Calculated properties

| crystal | symmetry | system | theory | computed band-gap energy [eV] | expt. |
|---|---|---|---|---|---|
| monoclinic Al2Cu6CoRu3 | Cm, No. 8 | under uniaxial strain of +3% in the [010] direction | DFT-HSE06 | 0.00 | - |
| orthorhombic BaSi2 | - | +3.6% isotropic strain within the (100) plane | evGW@r2SCAN | 1.56 | unstrained BaSi2 (orthorhombic BaSi2 type, Pnma): band gap 1.3 eV (300 K, indirect) |